bare NiSi (010) substrate (Pnma axes, b < a, c), Zr atom (bonded to 4 N, and to Ni and Si of the surface) of intact adsorbed Zr(NMe2)4, coverage = 0.44/nm2 by r²SCAN ΔSCF on r²SCAN+rVV10 geometries (remark: its lab check passed, but had no case like this; the thin slab distorts; the surface is metastable, as it has a lower form; partly dissociated, with a bond stretched by over 18%; its calibration, in a metal, may not carry over; less sure for a transition metal in a compound) => Zr 3d5/2 BE (vs. E_F, one-point calibration to experiment) 180.58 eV